Simulation summary

Q: What does r²SCAN give for olivine Fe₂SiS₄?
A: The elastic constant C44 is 29.1 GPa, the elastic constant C55 is 30.9 GPa and the elastic constant C66 is 29.3 GPa.